First-principles data

With PBEsol, we obtain for the (100) surface of TaRu2Ge (space group I4/mmm) (4.1 Å film) a γ<sub>surf</sub> of 2.42 J m-2.
Calculations on the (10-10) surface of Y<sub>3</sub>RhIn<sub>2</sub>Al<sub>3</sub> (space group #189) (6.2 Å film) with optB88-vdW (remark: doubtful: it includes the strain energy of another functional's geometry) yield a γ<sub>surf</sub> of 1.25 J m-2.
Calculations on the (001) surface of Ca2ScO3 (space group Immm) (14.8 Å film) with MACE-MPA-0 (machine-learned potential) yield a γ<sub>surf</sub> of 0.53 J m-2.
Calculations on the (100) surface of SrPdSb (space group #109) (11.2 Å film) with SevenNet-l3i5 (machine-learned potential) yield a γ<sub>surf</sub> of 0.58 J m-2.